Simulation summary

With DFT-HSE06, we obtain for Be at the Si position adjacent to Ti at the Si position (Be_Si–Ti_Si) in 4H-SiC (4H polytype, charge -1, spin 1/2, on the hexagonal site of Si and the quasi-cubic site of Si, about C1 symmetry, nucleus: Si with 4 C at 1.86 to 1.90 Å, 1.86 Å from the atom with the most spin, the highest in isotropic coupling's size of 3 such) (remark: the isotropic part lacks core polarization) an isotropic ²⁹Si hyperfine coupling a of 27.5 MHz and an axial ²⁹Si hyperfine coupling b (A∥ = a + 2b) of -0.88 MHz.